{"compound": "rhombohedral Cd₃HgS₂Te₂", "space_group": "R3m", "method": "r2SCAN", "volumetric mass density [g/cm^3]": 5.899, "avg. NN distance rNN [angstrom]": 2.652, "a-axis lattice constant [angstrom]": 4.399, "unit-cell parameter c [angstrom]": 43.20, "mean first-shell distance at the Hg site [angstrom]": 2.561}
{"compound": "KCdSbBr6", "space_group": "P312", "method": "PBEsol", "stiffness matrix element C44 [GPa]": 5.07, "highest Γ-point phonon frequency of the simulation cell [cm⁻¹]": 175.8, "VRH Poisson's ratio": 0.331, "longitudinal wave velocity of the polycrystalline aggregate [km s⁻¹]": 2.184, "polycrystalline transverse sound velocity [km s⁻¹]": 1.098, "Debye temperature (elastic) [K]": 111.9}
{"compound": "SnSi2Ge3", "space_group": "I-4m2", "system": "-1% uniaxial strain along [001]", "method": "HSE06", "calculated energy band gap [eV]": 0.75}
{"compound": "ScZr2ZnN", "space_group": "P4/mmm", "method": "PBEsol", "density of electronic states g(E) within roughly 0.2 eV on either side of the Fermi level [states/eV per atom]": 0.457, "polycrystalline shear modulus in the Voigt-Reuss-Hill approximation [GPa]": 92.04, "Young's modulus (Voigt–Reuss–Hill average) [GPa]": 226.8, "stiffness matrix element C11 [GPa]": 310.5, "stiffness matrix element C12 [GPa]": 74.88, "stiffness matrix element C13 [GPa]": 61.33}
{"compound": "rhombohedral TiTaC₂", "space_group": "R3m", "method": "PBEsol", "average volume per atom [Å3/atom]": 10.7}
{"compound": "fergusonite LuNbO₄", "system": "under uniaxial strain of +2.4% in the [100] direction, other dimensions fixed", "method": "PBEsol", "low-frequency dielectric constant": 22.4, "measured": "unstrained LuNbO4 (C2/c): static permittivity = 17.4 (ceramic, microwave frequency (GHz))"}
{"compound": "tetragonal Mg₂CdO₃", "space_group": "I4/mmm", "method": "PBEsol", "average volume per atom [Å3/atom]": 10.9}
{"compound": "orthorhombic GaAl₃N₂As₂", "space_group": "Cmm2", "method": "r2SCAN", "remark": "without LO-TO splitting", "highest optical phonon frequency at Γ [cm⁻¹]": 530}
{"compound": "orthorhombic HfVWSi₆", "space_group": "Fmm2", "method": "HSE12s", "density of electronic states g(E) within roughly 0.2 eV on either side of the Fermi level [states/eV per atom]": 0.191}
{"compound": "tetragonal SrRu₂Si₂", "space_group": "I4/mmm", "method": "PBEsol", "formation energy per atom [eV per atom]": -0.68}
{"compound": "delta′-NbN", "space_group": "P6₃/mmc", "system": "biaxially strained by +1% in the (112̄0) plane", "method": "PET-OMat-S (machine-learned potential)", "remark": "without LO-TO splitting", "highest optical phonon frequency at Γ [cm⁻¹]": 628}
{"compound": "orthorhombic CaPdAu", "space_group": "Imma", "method": "HSE06", "average volume per atom [Å3/atom]": 20.2}